Q: What does RPBE on rescaled r²SCAN geometries give for a pair of substitutional Ni and S atoms on the Cu sublattice of Cu in Fm-3m, #225 (supercell of 108 sites, pair distance 3.66 Å, ideal sites 3.57 Å apart, 4 shared host neighbours) (remark: the same calculation in r2SCAN missed its lab check on indium's pairs in Cu and Ag)?
A: The binding energy Eb (positive values indicate an attractive interaction) is -0.030 eV.

Q: What does PBEsol on rescaled r²SCAN geometries give for the Mn-H pair (Mn on Mo's site and interstitial H) in Mo in Im-3m (108-site supercell, 1.75 Å apart, sharing 2 host neighbours, H beside 3 Mo) (remark: not checked against measurements; the functionals find different magnetic states)?
A: The binding energy Eb (positive values indicate an attractive interaction) is 0.298 eV.

Task: estimate the r2SCAN result for the Mn_Cu + C_i defect complex in CuAl₂ in I4/mcm, #140 (θ structure, 96-site cell, d = 3.99 Å, 1 host atom neighbouring both, C with 4 Al neighbours) (remark: not checked against measurements; the functionals find different magnetic states; may not be converged with the k-mesh).
Answer: binding energy Eb (positive values indicate an attractive interaction) -0.010 eV

Q: What does PBEsol on rescaled r²SCAN geometries give for the C-H pair (interstitial C and interstitial H) in Co in Fm-3m (108-site supercell, 3.56 Å apart, sharing 1 host neighbour, C beside 6 Co, H beside 6 Co) (remark: not checked against measurements)?
A: The binding energy Eb (positive values indicate an attractive interaction) is -0.020 eV.

Q: What does PBEsol on rescaled r²SCAN geometries give for the Al-S pair (Al on Ru's site and S on Ru's site) in Ru in P63/mmc (96-site supercell, 3.08 Å apart, on lattice sites 2.65 Å apart, sharing 2 host neighbours) (remark: the same calculation in r2SCAN missed its lab check on indium's pairs in Cu and Ag; the interaction reaches far, so further shells and periodic images may matter)?
A: The binding energy Eb (positive values indicate an attractive interaction) is 0.332 eV.